DFT results

InGaZnO₄ in the amorphous phase, O atom (bonded to 3 In and 1 Zn; 2.72 Å from the defect) at an O vacancy holding two H (charge +2; as one H on metal and a hydroxyl; the missing O was bonded to 3 In and 1 Ga; nearest metals In at 2.1 Å, In at 2.2 Å, Ga at 2.3 Å, In at 2.4 Å and Ga at 3.4 Å) by r2SCAN (remark: not checked against measurements; a learned potential made the glass; without the cell's charged background, about 0.2 eV higher per unit of positive charge; with the core hole its sign may differ) -> initial-state O 1s core-level shift (CLS) from the mean O binding energy in the defect-free film -0.20 eV, defect-induced initial-state shift in the O 1s binding energy of the same atom 0.30 eV
the hcp Ru(0001) / 15 atomic planes of Ta-terminated rock-salt TaN(111) / hcp Ru(0001) junction, listed from the bottom up, matched at 4:3:4 surface cells, strained by up to 0.3%, each crystal's close-packed rows turned from the last one's by 30° then 30° by r2SCAN (remark: this method missed its lab check; an idealized interface; a lower structure may exist) -> work of adhesion per unit area of the upper Ru to the TaN 5.84 J m-2
NaCl-type AlN with Lu substituting 25% of the cations, fully relaxed Al₃₆Lu₁₂N₄₈ supercell, one special quasi-random structure by r2SCAN+rVV10 (remark: not checked against measurements) -> lattice parameter a 4.259 angstrom
Al₂Sc [Fd3̄m], substitutional C (C_Al) in the off-centre configuration by r2SCAN -> defect relaxation volume (192-site supercell) -5.7 Å³, d_min(defect–Al) 2.10 angstrom, off-centre displacement of the C defect atom from its site 1.27 angstrom
Al3Sc [Pm-3m], free-standing 1.68 nm diameter [111] nanowire, 92 atoms per repeat, as Al69Sc23 by r2SCAN (remark: not checked against measurements) -> per-atom excess energy E_exc vs. bulk (0 K) 0.413 eV/atom, effective surface energy γ_eff at 0 K (excess energy per nominal area) 1.63 J m-2
hexagonal La₂O₃, fluorine interstitial defect (Fᵢ) by r2SCAN -> F–O nearest-neighbour bond length for charge -1 2.57 angstrom
clean molybdenum (110) surface, reaction MoCl5 → MoCl4* + Cl* at a full inhibitor layer of bis(dimethylamino)dimethylsilane (bound by SiMe2(NMe2)2 → SiC6H17N2* + ½ H2; 2.0 per nm²), cell footprint 1.54 nm², gas pressure set to 10 Pa by transition-state theory on r2SCAN+rVV10 (remark: not checked against measurements; from a constrained structure, not a true saddle; the inhibitors move aside, over an unknown barrier; with estimated vibrations) -> log10 of the reactive uptake coefficient at 400 °C 0.0
β-Si3N4(0001) with 6.0 NH2 and 6.0 NH per nm², etch step (*N)HfF3 + H2O(g) → *NH + HfF3(OH)(g) (H2O breaking the last Hf-N back bond; once the site has reacted with 2 HF; Hf in place of the reacting Si atom; the site also has a dative bond to *NH2), 1.50 nm² cell by transition-state theory on r2SCAN+rVV10 (remark: this method missed its lab check on barriers; the products lie above the transition state) -> base-10 logarithm of the reaction rate in s⁻¹ per unoccupied site, starting from the gaseous reactant at 1 Torr and 25 °C 0.5, base-10 logarithm of the reaction rate in s⁻¹ per unoccupied site, starting from the gaseous reactant at 1 Torr and 250 °C 0.7, base-10 logarithm of the reaction rate in s⁻¹ per unoccupied site, starting from the gaseous reactant at 1 Torr and 600 °C 0.9, log₁₀[k(25 °C)/s⁻¹] for reaction from the adsorbed complex 2.9, log₁₀[k(250 °C)/s⁻¹] for reaction from the adsorbed complex 6.9, log₁₀[k(600 °C)/s⁻¹] for reaction from the adsorbed complex 9.0
Al3Ti [I4/mmm], D022 structure by PBEsol on rescaled r2SCAN geometries (remark: not checked against measurements) -> bulk ballistic conductance per unit area along [11̄0] at 300 K 0.490 ×10¹⁵ S/m²
two-atom system of uncharged Ag and Hf in free space, spin-polarized (unrestricted), lowest state found by scalar-relativistic r2SCAN -> number of spin-up minus spin-down electrons with the atoms 0.9 Å apart 3, number of spin-up minus spin-down electrons with the atoms 1 Å apart 3, number of spin-up minus spin-down electrons with the atoms 1.1 Å apart 3, number of spin-up minus spin-down electrons with the atoms 1.2 Å apart 3, number of spin-up minus spin-down electrons with the atoms 1.3 Å apart 3, number of spin-up minus spin-down electrons with the atoms 1.4 Å apart 3
a-In–Ga–Zn–O with cation ratio In:Ga:Zn = 5:1:3, O atom (bonded to 1 Ga and 3 Zn; 3.98 Å from the defect) at interstitial H (charge -1; as H on metal; nearest metals Zn at 1.7 Å, Zn at 1.8 Å, Zn at 1.9 Å, In at 3.3 Å and In at 3.3 Å) by LAK on r2SCAN geometries (remark: such values missed their lab check; a learned potential made the glass; usually not the lowest form at this charge) -> ¹⁷O quadrupole coupling constant (C_Q) 1.92 MHz
YCI [C2/m], relaxed using the r2SCAN functional, b the shortest axis and c the longest by PBEsol (remark: without dispersion, so weakly bound layers or chains may lie too far apart) -> resistivity times electron mean free path (same λ for all states, from the directional mean of the conductivity) 41.8 ×10⁻¹⁶ Ω m²
zinc-blende GaAs, platinum-on-gallium substitution (Pt_Ga), -1 charge state, excluding phonon scattering by free carriers by r2SCAN + T-matrix and Boltzmann transport (remark: this method missed its lab check on dopants that give free carriers; the defect's scattering is probably a little low; rough, as its electronic state depends on the k-points; sensitive to a small gap between the defect's levels) -> defect concentration for a 10% reduction in lattice thermal conductivity at 300 K 3.5e+18 cm^-3, defect concentration for a 50% reduction in lattice thermal conductivity at 300 K 6.6e+19 cm^-3
the 180° domain wall on (11-20) in wurtzite ZnO, the armchair inversion boundary, at -2% biaxial strain across the polar axis by HSE06 on r2SCAN+rVV10 geometries (remark: not checked against measurements) -> domain-wall energy 186.6 mJ/m², domain-wall motion barrier per unit wall area 167.0 mJ/m²
Mo(NtBu)2(NMe2)2 adsorbed on 4H-SiC(0001), with one OH on each top Si atom, coverage 0.56 per nm², intact by rev-vdW-DF2//r2SCAN+rVV10 (remark: not checked against measurements; an idealized termination) -> adsorption energy (negative if bound) -0.71 eV
reaction Ru(PhEt)(chd)(g) + 14 HCOOH(g) → Ru(s) + 28 CO(g) + 23 H2(g), PhEt: ethylbenzene, chd: 1,3-cyclohexadiene by optB88-vdW//rev-vdW-DF2 (remark: this method missed its lab check, putting depositions too far uphill) -> reaction energy (electronic) 32.20 eV, free energy of reaction, ΔGr, at 200 °C and a partial pressure of 1 bar for each gas 2.19 eV, free energy of reaction, ΔGr, at 300 °C and a partial pressure of 1 bar for each gas -2.81 eV, free energy of reaction, ΔGr, at 400 °C and a partial pressure of 1 bar for each gas -7.84 eV
oxygen vacancy (V_O) in a-In₂O₃, 180-atom model no. 5 by HSE06 (relaxed in HSE06) + transition-state theory with r2SCAN prefactors (remark: a learned potential made the glass; not checked against measurements) -> base-10 logarithm of the defect diffusivity in cm²/s at 100 °C in the +2 charge state -16.9, base-10 logarithm of the defect diffusivity in cm²/s at 200 °C in the +2 charge state -13.7, base-10 logarithm of the defect diffusivity in cm²/s at 300 °C in the +2 charge state -11.6, base-10 logarithm of the defect diffusivity in cm²/s at 400 °C in the +2 charge state -10.1
amorphous SiO2 with 4.1 OH per nm², reaction Mo(CO)6 → Mo(CO)5* + CO at a full inhibitor layer of butanoic acid (bound by nPrCOOH + OH* → C4H7O2* + H2O; 3.4 per nm²), less one molecule per cell,, 1.45 nm² cell by ωB97M-V//r2SCAN+rVV10 (remark: not checked against measurements; one patch of a glass that a learned potential made; the slab has a lower form) -> energy of the transition state with respect to the separated reactants 0.58 eV, activation barrier from the adsorbed state 1.31 eV, ETS(inhibited) − ETS(uninhibited), each at its best site 0.36 eV, energy change of reaction from isolated reactants to adsorbed products -0.09 eV, overall reaction energy, separated reactants to separated products 0.05 eV
vacuum-separated HfO₂ (001) slab containing 3 cation planes and constructed from the non-centrosymmetric orthorhombic structure (space group Pca2_1), polar c axis, 26 Å² surface cell with 2 H₂O adsorbed per face and 1 H⁺ moved from the P+ face to the P− face by r2SCAN+rVV10 (remark: not checked against measurements) -> ⟨d(M–OH)⟩ for μ_2-OH on the P− face 2.18 angstrom, mean atoms-in-molecules (AIM) charge of OH shared by 2 cations on the negatively poled face -0.68 e, mean bond length ⟨d⟩ between H₂O and its 1 cation neighbour on the face with negative bound charge 2.25 angstrom, Bader charge averaged over H₂O species bonded to 1 cation at the surface with negative bound charge -0.02 e
reaction WH₂F(g) + e⁻ → WH₂(g) + F⁻(g) by ωB97M-V//ωB97X-D3(BJ) (remark: not checked against measurements) -> thermochemical reaction threshold ΔE(0 K) 2.53 eV
C interstitial at SiO₂/4H-SiC interfaces on the two polar faces, 2.1 Å into the amorphous SiO2 from interface 1, the Si face, (0001), of 4H-SiC against SiO2, bonded to 1 O at charge +2, bonded to 1 H + 1 O + 1 Si at charge -1 by TASK (remark: one site in one model; shallow levels aren't counted; the defect moves or rebonds away from this site; its depth differs with its charge) -> stable charge state at the VBM of 4H-SiC 2 e
diamond cubic Si [Fd3̄m], aluminum-vacancy pair (Al_Si–V_Si), charge -2, spin 1/2, about C2h symmetry, nucleus: Si with 4 Si at 2.35 to 2.36 Å, 3.98 Å from the atom with the most spin, mean of 4 alike by HSE06 (remark: the isotropic part lacks core polarization) -> ²⁹Si isotropic hf coupling (Axx + Ayy + Azz)/3 -7.71 MHz, anisotropic ²⁹Si hyperfine constant b (A∥ = a + 2b) -2.39 MHz
Al4 cluster on Ag(111), adsorbed without reacting with the surface by RPBE (remark: the same calculation in r2SCAN+rVV10 missed its lab check) -> energy of the heaped or upright form less the flat-lying form 0.44 eV
missing oxygen atom in amorphous In-Ga oxide with an In-to-Ga atomic ratio of 1:1, 180-atom model no. 6 by r2SCAN (remark: a learned potential made the glass; not checked against measurements; the RPA puts such levels lower in energy) -> EC − ε(+2/0) with each charge state at its lowest-energy site -0.45 eV